- α-sodium ferrite (space group R-3m): r²SCAN+U mass per unit volume 4.33 g cm⁻³ [experimental value: NaFeO2 (phase not stated): density 4.05 g/cm³]
- Cs2CdH4 (space group I4/mmm): r²SCAN+rVV10 net spin moment 0.00 μB/atom
- lithium metaborate (LiBO2) (space group I-42d): a fit to the RPA's screening (on r²SCAN's bands) screening wavenumber 1.54 Å⁻¹
- hafnium monohydride (HfH) (space group R-3m): DFT-PBEsol mass per unit volume 12.11 g cm⁻³, DOS at the Fermi level 0.51 per eV per atom
- Ga2SrTe4 (space group I422): DFT-HSE06 net spin moment 0.00 μB/atom
- titanium orthosilicate (TiSiO4) (space group Cmmm): DFT-r2SCAN mean atomic volume 9.1 Å³/atom
- Sn2As12P7 (space group P-3): DFT-r2SCAN mean atomic volume 22.5 Å³/atom
- Na5PrW4O16 (space group I41/a): DFT-HSE06 (remark: 4f levels left out) computed direct band gap 6.34 eV
- Sb4O5 (space group I-4m2): DFT-r2SCAN formation energy from the elements -1.27 eV atom⁻¹
- TaOI3 (space group C2/m): r²SCAN+rVV10 lowest optical phonon frequency 31 cm-1, highest optical phonon frequency for q → 0 including the nonanalytic term 669 cm-1
- AcNaO2 (space group R-3m): DFT-HSE06 net spin moment 0.00 μB/atom
- NbSF3 (space group Imm2): r²SCAN+D4 formation energy from the elements -2.57 eV atom⁻¹